r²SCAN run on dual cation-doped m-Hf0.5Zr0.5O2 (P21/c) with La on 12.5% and Si on 6.25% of cation sites and charge-compensating vacancies on 3.12% of O sites, stress-free, Hf13Zr13La4Si2O62 SQS supercell, one configuration (remark: not checked against measurements) finished: shortest pseudocubic lattice parameter = 5.220 Å, intermediate pseudo-cubic cell parameter = 5.254 Å, longest edge of the pseudocubic cell = 5.360 Å
RPBE//r²SCAN+rVV10 run on bare Pd(111), etch step HF(g) → F (on 3 Pd) + H (on 3 Pd) (HF breaking its H-F bond), 1.05 nm² cell (remark: not checked against measurements; its electronic state is in doubt) finished: intrinsic barrier from the adsorbed state = 1.03 eV, ΔE_TS (relative to the separated reactants) = 1.06 eV, reverse activation energy = 0.52 eV, overall barrier (largest rise from any state to a later one) = 1.06 eV